DFT-PBEsol run on cubic Al1 Ga1 Y2 [Fm-3m] finished: density of states within about 0.2 eV of the Fermi level = 0.398 states/eV per atom, mean Fermi velocity = 4.631 10⁵ m/s, shear modulus (Hill average) = 35.88 GPa, Young's modulus (Hill average) = 91.83 GPa, elastic constant C11 = 89.53 GPa, elastic constant C12 = 59.47 GPa
DFT-r2SCAN run on monoclinic Co1 Rh1 Ru2 [P2/m] (remark: doubtful: the average over energy may be far from the value at the Fermi level itself, and can even change the other way) finished: density of states within about 0.2 eV of the Fermi level = 1.124 states/eV per atom
DFT-PBEsol run on orthorhombic Cu1 Ru4 Ta3 [Pmmm], uniaxially strained by +4.5% along [001] finished: density of states within about 0.2 eV of the Fermi level = 0.381 states/eV per atom, energy relative to the unstrained cell = 20.84 meV/atom, uniaxial stress, positive in tension = 10.19 GPa
WC run on WAl3 [Pm-3m], on the lattice of TiAl3 finished: density of states within about 0.2 eV of the Fermi level = 0.784 states/eV per atom, mean Fermi velocity = 4.067 10⁵ m/s
HISS run on trigonal Hf1 N2 Pt2 Zr3 [P3m1] finished: density of states within about 0.2 eV of the Fermi level = 0.544 states/eV per atom
DFT-r2SCAN run on tetragonal Cd1 Sn4 Te5 [I4/mmm] finished: density of states within about 0.2 eV of the Fermi level = 0.094 states/eV per atom
DFT-HSE06 run on hexagonal Au2 Nb1 [P6/mmm] finished: density of states within about 0.2 eV of the Fermi level = 0.220 states/eV per atom, mean Fermi velocity = 7.538 10⁵ m/s
rMS-RPBEl run on tetragonal Cu1 Y3 [P4/mmm] finished: density of states within about 0.2 eV of the Fermi level = 1.453 states/eV per atom, mean Fermi velocity = 2.309 10⁵ m/s
vdW-DF run on tetragonal Ba1 Pt1 Zn3 [I4mm] finished: density of states within about 0.2 eV of the Fermi level = 0.472 states/eV per atom
SCAN run on hexagonal Co1 Mo3 Rh2 [P-6m2] finished: density of states within about 0.2 eV of the Fermi level = 0.935 states/eV per atom, spin polarisation near the Fermi level = -5.66 %, largest spin moment on one atom = 1.274 μB
AM05 run on tetragonal Ca1 Pt3 Y2 [P4/mmm] finished: density of states within about 0.2 eV of the Fermi level = 0.462 states/eV per atom
optB86b-vdW run on rhombohedral Co3 Ru1 [R-3m] finished: density of states within about 0.2 eV of the Fermi level = 1.478 states/eV per atom, mean Fermi velocity = 2.813 10⁵ m/s, spin polarisation near the Fermi level = -36.19 %, largest spin moment on one atom = 1.670 μB